## one Sr atom on a free-standing octahedral (1T) PtSe2 monolayer missing one Se atom from its upper face
RPBE on r2SCAN+rVV10 geometries results
remark: not checked against measurements
barrier to pass through the sheet from where it lands (from above): 2.26 eV
barrier to pass through the sheet from where it lands (from below): 1.83 eV

## wurtzite BeO (space group P63mc), Cd on Be's site, in the growth that favours it most, with chemical potentials relative to the elements of -1.42 eV for Cd and -4.85 eV for Be
r2SCAN with HSE06 band edges + a polaron self-interaction correction results
remark: not converged with the cell's size; not checked against measurements
formation energy with Fermi level at valence band top (charge +1): 2.16 eV

## MoN(PF3)/β-Mo2N(001) (mixed Mo/N termination)
rev-vdW-DF2 results
remark: a ligand is bound by another atom than usual
shortest bond from adsorbate P to surface Mo: 2.36 Å
Mo-F bond length within the adsorbate: 2.28 Å

## bare GaN(10-10), surface Ga atom (bonded to 3 N, and to N of the adsorbate; level with the adsorbate-free surface's top heavy atom; Ga-N 1.86 to 2.00 Å, Ga-adsorbate N 2.15 Å) beside the adsorbed product of the step NH3 → NH2* + H* (NH3 dissociates at a bond to H), coverage 1.01 per nm²
r2SCAN ΔSCF on r2SCAN+rVV10 geometries results
remark: its lab check passed, but had no case like this; its calibration, in a metal, may not carry over; the product may have lower forms
core-level Ga 2p3/2 binding energy (from the vacuum level of the adsorbate-free surface, calibrated to one measured line): 1121.88 eV

## HCOOH* dissociating to CHOH* + O* on Ru(0001) at 3.1 Me-amd/nm², 1.59 nm² cell, Me-amd: N,N'-dimethylacetamidinate
RPBE//rev-vdW-DF2 results
remark: it binds differently on the clean surface; the clean surface's cell may differ in width
energy of the transition state less that on the clean surface, both relative to the gas: 1.15 eV

## TiAlN2 (titanium aluminum nitride) (space group I4_1/amd, tetragonal), V_Al–Br complex, 6 N + 3 Ti + 1 Al around Br, one Ti displaced from its own site to a site of Al, vacancy formation included, Br reference Br2(g), removed Al reference pure Al
PBEsol on rescaled r2SCAN geometries results
remark: not checked against measurements
solution energy (without zero-point energy): 8.43 eV
solution energy (with zero-point energy from r2SCAN): 8.47 eV

## gaseous SiH2FI, name: fluoroiodosilane
binary-encounter-Bethe (BEB) theory on G0W0 levels//ωB97X-D3(BJ) results
remark: this method missed its lab check
peak total electron-impact ionization cross section: 9.76 Å²

## OH-terminated SiO2(101) (α-cristobalite, single silanols, 4.9 OH nm⁻²), etch step (*O)2SiCl2 + HCl(g) + H2O(g) → (*O)SiCl3 + *OH + H2O(g) (HCl breaking the Si-O back bond, with H2O as the proton's relay; once the site has reacted with 1 HCl), simulation cell of 1.63 nm²
HSE06-D3(BJ)//r2SCAN+rVV10 results
remark: not checked against measurements; a better way to the gas may need less
desorption energy of the gaseous product: 0.58 eV